First-principles data

Formula; System; Theory; Remark; Result
AlMe3 adsorbed on Ru(0001), with a quarter layer of O in hcp hollows (2×2); coverage 0.99 per nm², intact; r2SCAN+rVV10; "not checked against measurements; partly dissociated, with a bond stretched by over 18%; counts from the monomer, though the vapour can be largely dimers; at best metastable, as a reacted form is lower in r2SCAN+rVV10"; adsorption energy (negative if bound) -1.83 eV
SiBr₄ on an isolated monolayer of MoS₂; coverage 0.72 per nm², intact; ωB97M-V//r2SCAN+rVV10; not checked against measurements; adsorption energy (negative if bound) -0.57 eV
adsorbed MoOCl₄ on hydroxylated alpha-Al₂O₃(0001), 15.3 bridging OH/nm²; coverage 0.73 per nm², intact; RPBE-D3//r2SCAN+rVV10; "not checked against measurements; a bond of the surface opens"; adsorption energy (negative if bound) -0.87 eV
NMe3 adsorbed on β-Si3N4(0001) with 6.0 F and 6.0 NH per nm²; coverage 0.67 per nm², intact; ωB97M-V//r2SCAN+rVV10; not checked against measurements; adsorption energy (negative if bound) -0.57 eV
adsorbed SiH₄ on Rh(111) with preadsorbed Cl at 7.0 atoms/nm²; 1.01 nm² cell; optB88-vdW//rev-vdW-DF2; "the same calculation in rev-vdW-DF2 missed its lab check on clean surfaces; an adsorbed state may be short-lived; it may split as it lands"; adsorption energy (negative if bound) -0.95 eV
AlI on the Al/Ni-terminated (110) surface of NiAl at an initial Cl coverage of 7.5 atoms nm⁻²; 0.94 nm² cell; rev-vdW-DF2; this method missed its lab check on clean surfaces; "adsorption energy (negative if bound) -3.00 eV; change in adsorption energy from the clean surface (positive if weaker) -0.58 eV"
dicobalt hexacarbonyl tert-butylacetylene adsorbed on bare Si(100), with buckled dimers (p(2×2)); coverage 0.42 per nm², intact; ωB97M-V//r2SCAN+rVV10; "the same calculation in r2SCAN+rVV10 missed its lab check; partly dissociated, with a bond stretched by over 18%"; adsorption energy (negative if bound) -2.49 eV
W(CO)6 adsorbed on amorphous SiO2 with 4.1 Si-CH3 per nm²; coverage 0.69 per nm², intact; r2SCAN+rVV10; "not checked against measurements; one small patch, and a learned potential made the glass"; adsorption energy (negative if bound) -0.56 eV
SiMe3Cl adsorbed on hydroxylated monoclinic HfO2(-111), with 2.3 terminal OH and 2.3 bridging OH per nm²; coverage 0.76 per nm², intact; RPA@PBEsol//r2SCAN+rVV10; "not checked against measurements; at best metastable, as a reacted form is lower in r2SCAN+rVV10"; adsorption energy (negative if bound) -0.64 eV
aniline adsorbed on TiN(111), with a full layer of O in the places of the next N; coverage 1.08 per nm², intact; RPA@PBEsol//r2SCAN+rVV10; "not checked against measurements; an idealized termination; a bond of the surface opens"; adsorption energy (negative if bound) -0.73 eV
ZrCl₄ adsorption complex on clean Cu(111); coverage 1.14 per nm², intact; rev-vdW-DF2; the same calculation in r2SCAN+rVV10 missed its lab check; adsorption energy (negative if bound) -0.91 eV
CHF₃ adsorbed on the clean Si-Co-Si-terminated CoSi₂(111) surface; coverage 0.91 per nm², intact; vdW-DF2; not checked against measurements; adsorption energy (negative if bound) -0.17 eV
HfCp(NMe2)3 adsorbed on Mo(110), with half a layer of O in threefold hollows (2×1); coverage 0.89 per nm², intact; r2SCAN+rVV10; "not checked against measurements; at best metastable, as a reacted form is lower in r2SCAN+rVV10"; adsorption energy (negative if bound) -2.00 eV
adsorbed Ni(PF₃)₄ on Ni/Si-terminated NiSi(111); -; r2SCAN+rVV10//rev-vdW-DF2; the same calculation in rev-vdW-DF2 missed its lab check; "adsorption energy (negative if bound) -0.63 eV; formation energy (against Ni(s), HF(g), PH3(g) and H2(g)) -8.86 eV"
MoOCl3 adsorbed on Si-terminated Mo3Si(110); -; optB88-vdW//rev-vdW-DF2; the same calculation in rev-vdW-DF2 missed its lab check; "adsorption energy (negative if bound) -3.18 eV; formation energy (against Mo(s), HCl(g), H2O(g) and H2(g)) -3.93 eV"
acetic acid adsorbed on fluorinated wurtzite ZnO(10-10), with 11.9 F per nm²; coverage 0.75 per nm², intact; rev-vdW-DF2//r2SCAN+rVV10; "not checked against measurements; the surface is metastable, as it has a lower form"; adsorption energy (negative if bound) -1.05 eV
acetic acid adsorbed on Co(0001), with a full layer of H in fcc hollows; coverage 1.19 per nm², intact; vdW-DF2; not checked against measurements; adsorption energy (negative if bound) -0.30 eV
adsorbed HCN on Co/Si-terminated CoSi(100); -; optB88-vdW//rev-vdW-DF2; the same calculation in rev-vdW-DF2 missed its lab check; "adsorption energy (negative if bound) -1.21 eV; formation energy (against CH4(g), NH3(g) and H2(g)) 1.89 eV"
SiH₂Cl₂ adsorption on fluorinated β-Ga₂O₃(010) (2.9 F_t and 8.7 F_br per nm²); coverage 0.73 per nm², intact; rev-vdW-DF2//r2SCAN+rVV10; "not checked against measurements; the surface is metastable, as it has a lower form; at best metastable, as a reacted form is lower in r2SCAN+rVV10"; adsorption energy (negative if bound) -0.64 eV
AlN(101̄0) with one OH on each top Al and one H on each top N, with adsorbed SiCl₄; coverage 1.08 per nm², intact; HSE06-D3//r2SCAN+rVV10; "not checked against measurements; the surface is metastable, as it has a lower form; at best metastable, as a reacted form is lower in r2SCAN+rVV10"; adsorption energy (negative if bound) -0.75 eV
adsorbed AlH(CH₃)₂ on Al-terminated RuAl(100); -; rev-vdW-DF2; this method missed its lab check; "adsorption energy (negative if bound) -1.99 eV; formation energy (against Al(s), CH4(g) and H2(g)) -0.20 eV"
atomic O adsorbed on bare hexagonal La2O3(0001); coverage 0.83 per nm²; RPBE-D3//r2SCAN+rVV10; not checked against measurements; "adsorption energy (negative if bound) -2.67 eV; adsorption energy (against half a free O2 molecule) 0.23 eV"
O₃ on a fluorinated rutile TiO₂(110) slab with 5.2 terminal and 5.2 bridging F per square nanometre; coverage 0.87 per nm², intact; HSE06-D3//r2SCAN+rVV10; "not checked against measurements; depends on the slab's thickness; the surface is metastable, as it has a lower form"; adsorption energy (negative if bound) -0.18 eV